## amorphous In-Zn-O with In:Zn = 1:1, O atom (bonded to 4 In at 2.06 to 2.51 Å), undefected host, quenched structure no. 5
r²SCAN results
remark: such values missed their lab check; a learned potential made the glass
¹⁷O NMR quadrupolar coupling parameter C_Q: -2.42 MHz
η (EFG): 0.59

## bare Ir(111), band of the skeletal bend at CH bonded to two C and Ir (mixed with the C-C stretch of CH3 bonded to C; the lower in wavenumber of 2 such; one mode per cell) at the reacting site after the step Pt(MeCp)Me3 → Pt(MeCp)Me2* + Me*, 1.0 nm² cell
r2SCAN+rVV10 results
remark: such values missed their lab check in r2SCAN+rVV10; other bonds also changed, which the equation doesn't show; the product may have lower forms
wave number (harmonic): 622 cm^-1

## amorphous InGaZnO4 with 6.9 OH per nm², band of the O-C stretch of CH bonded to two C and O (mixed with the C-C stretch of CH3 bonded to C; one mode per cell) at the reacting site after the step O-AlMe(OiPr)* + H2O → O-Al(OH)(OiPr)* + CH4 (earlier: AlMe2(OiPr) monomer binds at O-H and loses Me as CH4), 1.2 nm² cell
rev-vdW-DF2 results
remark: not checked against measurements; one small patch, and a learned potential made the glass; the product may have lower forms
infrared intensity per cell for polarization perpendicular to the surface: 22 km/mol

## α-Al2O3, Cu–Ga defect pair (Cu_i–Ga_Al), charge +3, spin 1, about C1 symmetry, nucleus: Ga with 6 O at 1.85 to 2.20 Å, part of the defect, 3.78 Å from the atom with the most spin
DD-PBE0 on HSE06 geometries results
e²qQ/h for ⁶⁹Ga: 17.9 MHz
net spin within the atom's Voronoi cell: 0.002 electrons

## zinc-blende GaAs (F-43m), Be on Ga's site next to a vacancy of As, charge -1, spin 1/2, about Cs symmetry, nucleus: Ga with 3 As at 2.49 Å, with the most spin
HSE06 results
remark: this charge is never the stable one; the isotropic part lacks core polarization
⁶⁹Ga principal hyperfine coupling constant (smallest in magnitude): 2128 MHz
⁶⁹Ga principal hyperfine coupling constant (second largest in magnitude): 2129 MHz
⁶⁹Ga principal hyperfine coupling constant (largest in magnitude): 2337 MHz

## gaseous Ti(C5Me5), name: (pentamethylcyclopentadienyl)titanium
binary-encounter-Bethe (BEB) theory on G0W0 levels//ωB97X-D3(BJ) results
remark: not checked against measurements; a ground state's spin is unsure
electron-impact total ionization cross section (TICS) at 8 eV: 1.39 Å²
electron-impact total ionization cross section (TICS) at 10 eV: 3.16 Å²
electron-impact total ionization cross section (TICS) at 12 eV: 4.74 Å²
electron-impact total ionization cross section (TICS) at 15 eV: 7.96 Å²
electron-impact total ionization cross section (TICS) at 20 eV: 14.8 Å²
electron-impact total ionization cross section (TICS) at 30 eV: 24.0 Å²

## H-passivated Si(100)-2×1 surface made up of H–Si–Si–H dimers, band of the antisymmetric stretch of H bonded to two B (the higher in wavenumber of 2 such; one mode per cell) at the reacting site after the step Si-H* + B2H6 → Si-B2H5* + H2, simulation cell of 1.2 nm²
GGA-PBEsol results
remark: not checked against measurements; the product may have lower forms; rough, from few k-points
absolute IR intensity A per cell (E ∥ surface, both directions summed): 0.8 km/mol

## amorphous In-Ga-Zn oxide (In:Ga:Zn = 2:3:1), O atom (bonded to 2 In and 1 Ga; 3.81 Å from the defect) at an O vacancy holding two H (charge +2; as one H on metal and a hydroxyl; the missing O was bonded to 1 In and 2 Ga; nearest metals Ga at 1.8 Å, In at 2.2 Å, Ga at 2.5 Å, Ga at 3.4 Å and Ga at 3.8 Å)
r²SCAN results
remark: such values missed their lab check; a learned potential made the glass
¹⁷O NMR quadrupolar coupling parameter C_Q: 3.16 MHz
η (EFG): 0.48

## C-type O3Y2, F–Ca defect pair (F_O–Ca_Y), minimum-energy configuration at every charge state
HSE06 results
remark: the supercell may bias an open shell's anisotropy; not checked against measurements
lowest diagonal component of the elastic dipole tensor in its principal axes, for charge state +1 and a Fermi level at the valence band edge (positive if it swells the crystal): 2.8 eV
middle principal elastic dipole moment at charge +1, Fermi level at VBM (sign convention: positive expands the crystal): 4.1 eV
elastic dipole tensor, max. principal value (q = +1, EF at VBM, > 0 for expansion): 5.1 eV

## wet-etch step in which liquid water breaks the Si-H bond of the silicon model cluster Si(SiH3)3-H, microsolvated with 1 extra H2O, in neat H2O, adduct-free direct route
LC-ωPBE-D3(BJ)/SMD//B3LYP-D4 results
remark: this method missed its lab check
Gibbs free energy of the reactant complex relative to the separated reactants at 25 °C: 19.6 kJ/mol
Gibbs energy of activation Δ‡G from separated reactants (silicon–oxygen bond formation, silicon–hydrogen bond cleavage and 2 hydrogen transfers, T = 25 °C): 181.2 kJ/mol
ΔG(separated reactants → product complex) at 25 °C: -15.3 kJ/mol

## gaseous SnMe, name: methyltin
binary-encounter-Bethe (BEB) theory on G0W0 levels//ωB97X-D3(BJ) results
remark: not checked against measurements
E(σ_max) for electron-impact ionization: 52 eV

## reaction cyclo[CCHCHCHCHCHCHCH]* → CHCHCHCHCHCCHCH* on Al/Cu-terminated η2-CuAl(001) (axes b < c < a)
harmonic transition-state theory on rev-vdW-DF2 results
remark: this method missed its lab check on barriers
log10 of the rate constant of the forward reaction in s⁻¹ at 200 °C: -0.2
log10 of the rate constant of the forward reaction in s⁻¹ at 300 °C: 2.0
log10 of the rate constant of the forward reaction in s⁻¹ at 400 °C: 3.6
log10 kr (s⁻¹) for the reverse reaction at 300 °C: 2.6